Calculated properties

formula  symmetry  method  mean Bader effective charge QB of Na [e]  mean Bader effective charge QB of U [e]  mean Bader effective charge QB of O [e]  mean Bader effective charge QB of F [e]
tetragonal F2Na2O5U2  #139  r2SCAN+U  0.90  2.92  -1.21  -0.79